amorphous InGaZnO₄ quenched at 3 K/ps, Zn atom (bonded to 4 O and 1 H; to 4 O without the defect; 1.74 Å from the defect) at an O vacancy holding one H (charge +1; as H on metal; the missing O was bonded to 1 In, 1 Ga and 2 Zn; nearest metals Zn at 1.7 Å, Zn at 1.8 Å, Ga at 2.1 Å, In at 3.0 Å and Zn at 3.2 Å)
functional: LAK on r2SCAN geometries
remark: such values missed their lab check; a learned potential made the glass; includes a lasting rearrangement of the glass
zinc-67 quadrupolar coupling C_Q: 20.4 MHz